1. Bi2Se2Te, two-dimensional crystal: CHGNet 0.3.0 (machine-learned potential) (remark: without LO-TO splitting) highest-frequency Γ mode without LO–TO splitting 104 cm-1
2. wurtzite magnesium telluride, +0.75% biaxial strain in the (0001) plane: rSCAN electron effective mass 0.19 mₑ
3. Ge3P4 (P31c): r²SCAN (remark: without LO-TO splitting) highest-frequency Γ mode without LO–TO splitting 402 cm-1
4. sodium lanthanum titanate (NaLaTi2O6) (P4/mmm), -0.8% uniaxial strain along [110]: PET-OMAD-S+D3(BJ) (machine-learned potential) strain energy Es 0.573 meV per atom, applied uniaxial stress (σ > 0 for tension) -2.051 GPa
5. MgZn4O5 (R3m), +1% biaxial strain in the (0001) plane: SevenNet-0 (machine-learned potential) atomic volume 12.5 Å³ per atom
6. MoSSe, two-dimensional crystal: HSE06@PBE (remark: doubtful) CBM depth below vacuum 3.90 eV
7. rock-salt silicon carbide (Fm-3m): GFN1-xTB (tight binding) Poisson's ratio (Voigt–Reuss–Hill average) 0.169, longitudinal wave velocity of the polycrystalline aggregate 11.90 km/s, shear sound speed (polycrystalline) 7.508 km/s, Debye temperature derived from elastic moduli 1172 K [expt.: SiC (3C, F-43m): Debye temperature = 1200 K (quoted as acoustic-phonon Debye temperature, approximate); SiC (phase not stated): longitudinal speed of sound = 12.18 km/s (ceramic, SiC-B grade, density 3.23 g/cm3), transverse speed of sound = 7750 m/s (ceramic, ultrasonic pulse-echo); SiC (α, P63mc): Poisson's ratio = 0.16 (ceramic, 1% voids, 3.177 g/cm3)]
8. GeSi2O6 (C2): r²SCAN electron effective mass 0.52 mₑ
9. AuNa2Sn (F-43m): PET-MAD-S 1.6 (machine-learned potential) lowest ω_opt(Γ) (< 0 if imaginary) 67.33 cm-1
10. SnTe2Zn, two-dimensional crystal, -1.5% biaxial strain in its plane: GGA-PBE (remark: doubtful) CBM depth below vacuum 4.60 eV
11. Hf2Zr2N3 (R3m), +1.6% biaxial strain in the (0001) plane, other dimensions held: GGA-PBE ⟨dNN⟩ 2.284 angstrom, minimum distance from Hf to its nearest neighbors 2.259 angstrom, distance from hafnium to the furthest atom in its first coordination sphere 2.316 angstrom
12. titanium dioxide (TiO2) (P4_2/nmc): r2SCAN+SOC (remark: doubtful) hole effective mass (harmonic mean over directions) 1.260 mₑ [expt.: TiO2 (anatase, I41/amd): hole mass = 0.8 m_e]